Simulation summary

Al(Ta) (site 2 of 2) in 6R-tantalum(IV) sulfide (R3m, #160) (site fraction 1/8) was studied in rev-vdW-DF2, where its near-Fermi-level density of states (DOS, window half-width ≈ 0.4 eV) equals 0.412 states/eV per atom.